Si<sub>3</sub>N<sub>4</sub>/GaN (polar faces), Ga atom (bonded to 4 N at 1.84 to 1.96 Å; 1.8 Å from the defect's centre; 1.5 Å into the GaN from the interface at the N face (000-1) of GaN) at an N dangling bond (backed by three Ga) (charge -1; 0.9 Å into the GaN from the interface at the N face (000-1) of GaN) in a stack
functional: PBEsol ΔSCF on HSE06 geometries
remark: atoms' shifts narrowly missed their lab check; one small model of the interface
core-level Ga 2p binding-energy shift (relative to the mean line inside the GaN without the defect): -0.53 eV
initial-state part of the Ga 2p shift (relative to the mean line inside the GaN without the defect): -0.52 eV
final-state (screening) part of the Ga 2p shift (relative to the mean line inside the GaN without the defect): -0.01 eV